Calculated properties

compound; space group; system; method; remark; formation enthalpy [eV]
PdCu2; I4/mmm; neutral Cu-on-Pd antisite, 27-atom cell, Pd-rich; HSE06; doubtful: it includes the strain energy of another functional's geometry; 0.79
Ga1 Ni1 V1; I4mm, no. 107; neutral v(Ni) center, 27-atom cell, from the pure elements; PET-OMat-S (machine-learned potential); -; 1.45